DFT results

Calculations on an isolated slab with 5 metal-atom layers built from bulk P21/c Hf0.5Zr0.5O2 in the (-111) orientation (alternating Hf and Zr planes, bare surfaces) with one-shot HSE06 on r²SCAN+rVV10 orbitals and geometries (remark: not checked against measurements) yield a surface energy (mean of both faces) of 1.08 J/m² and an energy relative to the bulk monoclinic (P21/c) phase of 297.0 meV per cation.